DFT results

## reaction Ru(acac)2(CO)2* + O* → Ru(acac)(CO)2* + CH3C(O)2CHC(CH3)O* on Ru(10-11), acac: acetylacetonate
harmonic transition-state theory on rev-vdW-DF2 results
remark: this method missed its lab check on barriers; the saddle is only one stage's, and another may be higher; the barrier may be far too high, as the path may not begin at the reactant's lowest pose; DFT didn't follow the whole path
log10 of the forward rate constant in s⁻¹ (200 °C, per site at unit coverages): -8.1
log10 of the forward rate constant in s⁻¹ (300 °C, per site at unit coverages): -4.5
log10 of the forward rate constant in s⁻¹ (400 °C, per site at unit coverages): -2.0
log10 of the backward rate constant in s⁻¹ (300 °C, per site at unit coverages): -6.2

## bare GaN(10-10), band of the antisymmetric N-C stretch of CH3 bonded to N (mixed with the rock of CH3 bonded to N; the lower in wavenumber of 2 such; 3 modes per cell) at the reacting site after the step Hf(NMe2)4 → Hf(NMe2)3* + NMe2*, 1.0 nm² cell
DFT (PBEsol) results
remark: the product may have lower forms
mean length of the stretching bonds: 1.465 Å

## aqueous cleavage of the Si-B bond of Si(OH)3-BH3⁻ (a cluster model of boron-doped silicon) by F⁻, microsolvated by 3 additional H2O, c(etchant) = 1 mol/L, dissociative path
PBE0-D3(BJ)/SMD//B3LYP-D4 results
remark: this method missed its lab check; the change with temperature is unreliable; continuum solvation is poor at so high a charge
log10 of the Eyring rate per bond in s⁻¹ (80 °C, 1 mol/L of etchant): -10.0

## H interstitial in amorphous In-Ga-O (In:Ga = 3:1), 180-atom supercell, sample 7, EF at the CBM, referenced to ½H₂
DFT (r2SCAN) results
remark: a learned potential made the glass; the activation energy is too high, to judge by measurements
lowest formation energy plus long-range migration barrier (charge +1): -0.17 eV

## (101̄4) surface of CoCl₂ with one extra CoCl₂ unit, reaction CoI2* → CoI2(g) at the added Co atom (originally bonded to 4 Cl), A = 1.49 nm² per surface cell
HSE06-D3(BJ)//r2SCAN+rVV10 results
remark: not checked against measurements
desorption energy of the etch product: 1.52 eV

## reaction Ni(tmeda)Cl2(g) + 1/3 (CH3)2NNH2(g) → Ni(s) + tmeda(g) + 2/3 HCN(g) + 2 HCl(g), tmeda: tetramethylethylenediamine
RPBE//rev-vdW-DF2 results
remark: this method missed its lab check, putting depositions too far uphill
electronic reaction energy: 1.15 eV
reaction free energy with each gas at 1 bar (200 °C): -0.98 eV
reaction free energy with each gas at 1 bar (300 °C): -1.34 eV
reaction free energy with each gas at 1 bar (400 °C): -1.71 eV

## the reaction Co(CO)3(NO)* → Co(CO)3* + NO* on Co/Si-terminated CoSi(100) precovered with 5.1 CH3 per nm², 1.17 nm² cell
r2SCAN+rVV10//rev-vdW-DF2 results
remark: the same calculation in rev-vdW-DF2 missed its lab check on clean surfaces' barriers; the surface itself rearranges; the layer rearranges into a higher form than its reference, and a lower one may exist; an adsorbed state may be short-lived; the barrier may be too high, as the path starts above the reactants' lowest state; the saddle has no imaginary mode on a rigid slab; the slab's lower magnetic state isn't used; further bonds break past the saddle
activation barrier from the adsorbed reactant: 0.72 eV

## otherwise H-covered Si(111), reaction Si3H8(g) → Si2H5* + SiH3* (dissociative adsorption) at two neighbouring top atoms (bare Si and bare Si), 1.15 nm² cell
transition-state theory on HSE06-D3(BJ)//r2SCAN+rVV10 results
remark: r2SCAN+rVV10 missed its lab check on barriers; a lower path may exist
log10 of the rate constant of crossing the barrier in s⁻¹ (from the adsorbed state, 800 °C): 10.0
log10 of the rate constant of crossing the barrier in s⁻¹ (from the adsorbed state, 1000 °C): 10.5

## the reaction RhF6* + B* → RhF5* + BF* on Rh(111) precovered with 23.8 B per nm², 1.01 nm² cell
harmonic transition-state theory on r2SCAN+rVV10//rev-vdW-DF2 results
remark: the same calculation in rev-vdW-DF2 missed its lab check on clean surfaces' barriers; the surface itself rearranges; the layer rearranges into a lower form than its reference; an adsorbed state may be short-lived; the layer has a lower arrangement that the search missed; the barrier may be too high, as the path starts above the reactants' lowest state; only an estimate, as no saddle converged; the slab's lower magnetic state isn't used; may be too fast, as any rise to the separated fragments isn't counted; further bonds break past the saddle
log10 of the forward rate constant in s⁻¹ (200 °C, per site at unit coverages): -9.0
log10 of the forward rate constant in s⁻¹ (300 °C, per site at unit coverages): -5.1
log10 of the forward rate constant in s⁻¹ (400 °C, per site at unit coverages): -2.4

## a-InGaZnO (In:Ga:Zn = 1:3:6), 42 Zn atoms, melt-quench model no. 8, without defects
DFT (r2SCAN) results
remark: not checked against measurements; a learned potential made the glass
mean initial-state Zn 1s binding-energy shift (of the 3 bonded to 3 O, relative to the mean of all): 0.65 eV
mean initial-state Zn 1s binding-energy shift (of the 36 bonded to 4 O, relative to the mean of all): -0.03 eV
mean initial-state Zn 1s binding-energy shift (of the 3 bonded to 5 O, relative to the mean of all): -0.24 eV

## clean InAs(110), band of the rock of CH3 bonded to N (the lower in wavenumber of 2 such; 3 modes per cell) at the reacting site after the step SiMe3(NMe2) → SiMe3* + NMe2*, A_cell = 1.6 nm²
DFT (PBEsol) results
remark: the product may have lower forms
harmonic wavenumber (intensity-weighted mean): 1070 cm-1

## monoclinic ZrO₂ (P2₁/c), cobalt on the zirconium site, charge +1, spin 2, about C1 symmetry, nucleus: O with 1 Co at 2.19 Å and 2 Zr at 2.25 to 2.28 Å, 2.19 Å from the atom with the most spin
PBEsol on HSE06 geometries results
remark: a lower, rearranged state exists; the ground state is unsure; another electronic state than HSE06's
isotropic ¹⁷O hyperfine coupling a: -17.9 MHz
axial ¹⁷O hyperfine coupling b (A∥ = a + 2b): -17.4 MHz
quadrupole coupling eQVzz/h of ¹⁷O: -7.23 MHz
net spin on the atom (in its Voronoi cell): 0.713 electrons

## TiSi₂ (Cmcm), zirconium on the titanium site
RPBE on r2SCAN geometries results
remark: not checked against measurements
solution energy (against bulk Zr and bulk Ti): -0.03 eV

## one cesium atom on free-standing monolayer 1H-MoSe₂ with one molybdenum vacancy, at the saddle point for penetration through the sheet
r2SCAN+rVV10 results
distance from the sheet's mid-plane: 0.00 Å
Bader charge of Cs: 0.61 e
Hirshfeld moment of Cs: 0.03 μB
net spin moment: 1 μB
shortest Cs-Se distance: 3.00 Å
shortest Cs-Mo distance: 3.53 Å

## beta-Si₃N₄, magnesium on the silicon site adjacent to hafnium on the silicon site, charge -1, spin 1/2, about Cs symmetry, nucleus: N with 1 Si at 1.69 Å, 1 Hf at 1.98 Å and 1 Mg at 2.01 Å, with the most spin
hybrid DFT (HSE06) results
isotropic ¹⁴N hyperfine coupling a: 18.3 MHz
axial ¹⁴N hyperfine coupling b (A∥ = a + 2b): 34.7 MHz
quadrupole coupling eQVzz/h of ¹⁴N: 5.72 MHz
field-gradient asymmetry η: 0.35
net spin on the atom (in its Voronoi cell): 0.740 electrons
net s spin on the atom (in its PAW sphere): 0.016 electrons

## surface reaction Ir(cyclo[C(CH₂CH₂)CHCHCHCH])(chd)(ads) → Ir(chd)(ads) + cyclo[C(CH₂CH₂)CHCHCHCH](ads) on Ir(100), chd: 1,3-cyclohexadiene
harmonic transition-state theory on RPBE//rev-vdW-DF2 results
log10 of the backward rate constant in s⁻¹ (300 °C, per site at unit coverages): -5.8

## B_C defect near the polar-face SiO₂/4H-SiC interface, site bound to 4 Si in 4H-SiC, 1.3 Å from interface 1, where its (0001) silicon face meets SiO₂
hybrid DFT (HSE06) results
remark: one site in one model
net spin moment (charge state +1): 0.00 μB
length of the B atom's shortest bond, to O (charge state +1): 1.503 Å
intrinsic atomic orbital (IAO) charge of the B atom (charge state +1): 0.27 e

## the aqueous cleavage of the In-N bond of InCl2(H2O)-NHIn(OH)2(H2O) (a cluster model of InN) by HF, 3 further explicit waters, etchant at 1 mol/L, a path on which the metal first binds the new group
ωB97M-V/C-PCM//B3LYP-D4 results
remark: this method missed its lab check; the change with temperature is unreliable; the metal has fewer neighbors than in many solids, so may react far more easily than its film; the metal may hold too few waters; ωB97M-V's barriers on metals are below measured ones; forms with a further bridge, which can be much lower, were left out
log10 of the Eyring rate per bond in s⁻¹ (80 °C, 1 mol/L of etchant): 5.2

## amorphous SiO2 of ordinary density, built by bond switching, reaction Si-O + HBr → Si-Br + H-O of one molecule with one Si-O bond, at one 1.64 Å bond picked for a low transition state, with the attacked Si bonded to 4 O, and the leaving O to 2 Si at an angle of 113° to the bond
transition-state theory on r2SCAN+rVV10 results
remark: not checked against measurements; the glass is a bond-switching model; may be several orders of magnitude too high; the highest of 2 saddles; rough, as the saddle's unstable mode wasn't resolved; no tunnelling or back reaction
log10 of the rate constant in s⁻¹ (once the molecule is beside the bond, 25 °C): -4.2
log10 of the rate per bond in s⁻¹ (in equilibrium with the gas at 1 bar, 25 °C): -8.0

## hydroxylated wurtzite ZnO(0001) surface with a bridging OH density of 5.6 nm⁻², reaction O-H* + Zn(acac)2 → O-Zn(acac)* + Hacac (first ligand exchange), lateral cell area of 1.08 nm²
r2SCAN+rVV10 results
remark: this method missed its lab check on barriers; crowded by its periodic images; the polar slab has an unscreened field
activation barrier (from the adsorbed state): 1.33 eV
transition-state energy (relative to the separated reactants): -0.95 eV
reverse barrier (from the adsorbed state): 0.75 eV

## initially bare tetragonal SrTiO3(001), SrO-ended, after adsorbing 2.5 HCl per nm², reaction HCl(g) → HCl(surface, split or whole), 1.21 nm² cell
HSE06//r2SCAN+rVV10 results
remark: not checked against measurements
mean reaction energy (from zero up to this coverage): -2.31 eV
mean reaction energy (from 0.8 per nm² up to this coverage): -2.18 eV

## unsupported 6-cation-layer Hf₀.₅Zr₀.₅O₂ (1̄11) slab cleaved from the monoclinic P21/c phase, Hf and Zr alternating by plane, bare surfaces, substitutional Be on Hf (1) and O vacancies (1) per 44 Å² cell, dopants in the middle of the film
r2SCAN+rVV10 results
remark: not checked against measurements
mean effective coordination number of Be: 3.0
mean bond length of Be: 1.562 Å
mean Bader charge of Be: 1.73 e
shortest distance from Be to O vacancy: 2.67 Å
mean change in the bond vectors far from the dopants: 0.02 Å

## H interstitial in amorphous Sn-Zn-O (Sn:Zn = 1:2), charge: +1, species: hydroxyl, metal neighbors of O: Zn 2.01 Å, Sn 2.14 Å, Zn 2.26 Å, H to next O: 2.35 Å
DFT (r2SCAN) results
remark: a learned potential made the glass; this method's wavenumbers just missed their lab check
harmonic O-H stretch wavenumber: 3685 cm-1
O-H bond length: 0.970 Å
Bader charge of H: 0.58 e

## the reaction TaF5* → TaF4* + F* on Si-terminated TaSi2(10-12) precovered with 3.9 N(CH3)2 per nm², 1.53 nm² cell
RPBE//rev-vdW-DF2 results
remark: the layer rearranges into a higher form than its reference, and a lower one may exist; the reactant is unbound in this method, so this means little
activation barrier from the adsorbed reactant: 2.91 eV